First-principles data

Crystal, Space group, System, Theory, Remark, Electron affinity [eV], experiment
ZrO2, P42/nmc, "(100) surface, 5.4 Å film", DFT-HSE06, -, 1.62, ZrO2 (phase not stated): electron affinity 2.5 eV
In3GaSe4, P21/m, "sheet, 1 layer", HSE06@PBE, doubtful, 4.16, -
AlBAs₂, R3m, "(112̄0) surface plane, film thickness 12.8 Å", LAK, -, 4.41, -
LaCuOSe, P4/nmm, "(100) surface, 6.1 Å film", PBE+D3, -, 2.28, -
zinc-blende GaSb, F-43m, "(110) surface, 6.6 Å film", DFT-PBE, -, 4.47, "electron affinity 4.06 eV (single crystal, (110) face, photoelectric threshold minus gap)"
Ga₃AlP₃As, R3m, "(112̄0) surface plane, film thickness 5.8 Å", SCAN, -, 5.05, -
BP, P63/mmc, "sheet, 2 layers", r2SCAN+rVV10, -, 4.71, -
InGaO₃, R3̄, "(0001) surface plane, film thickness 14.1 Å", DFT-PBEsol, -, 4.52, -
orthorhombic magnesium germanium nitride, Pna2₁, "(010) surface plane, film thickness 6.7 Å", DFT (LDA), -, 3.86, -
δ-gallium monoselenide, P6₃mc, "2D slab, number of layers: 2", DFT (LDA), -, 4.16, GaSe (phase not stated): electron affinity 3.35 eV
MoSeTe, P6₃mc, "2D slab, number of layers: 2", rev-vdW-DF2, doubtful, 4.96, -
Ga₂SeS, -, 2D slab, PBE+D4, doubtful, 3.59, -
Sn₃Se₂S₄, P1̄, "2D slab, 1-layer-thick film", HSE06@PBE, -, 4.99, -
InAl₂Sb₃, Imm2, "(010) surface plane, film thickness 13.5 Å", HSE06@PBE, -, 3.81, -
Cu₂ClBr, Pmc2₁, "(010) surface plane, film thickness 6.6 Å", DFT (LDA), -, 3.91, -
Al₂BN₃, -, "neutral vacant aluminum site (Va_Al) in a sheet, periodic cell with 24 atoms", DFT-PBEsol, -, 5.10, -
Bi₃SbSeTe₅, Cm, "2D slab, number of layers: 3", optB88-vdW, doubtful, 4.38, -
MgZnSe₂, -, "(112̄0)-oriented slab, ca. 8 Å thick, outermost selenium exchanged for tellurium", HSE06@PBE, -, 3.26, -
Ge2N2O, Imm2, "(110) surface, 11.8 Å film", HSE06@PBE, -, 4.81, -
caesium chloride (CsCl), -, "(110)-oriented slab, ca. 8 Å thick", DFT-PBE, -, 0.95, -
H₂MgO₂, -, 2D slab, DFT-PBEsol, -, 1.13, -
InGaAsP, P3m1, "(112̄0) surface plane, film thickness 8.3 Å", r2SCAN+D4, -, 3.80, -
B1 aluminium nitride, -, "(001) surface plane, film thickness 10.1 Å", DFT-r2SCAN, -, 1.06, "AlN (wurtzite, P63mc): electron affinity 1.9 eV (298 K)"
NaBiF4, R-3m, "(11-20) surface, 6.0 Å film", DFT (LDA), -, 2.60, -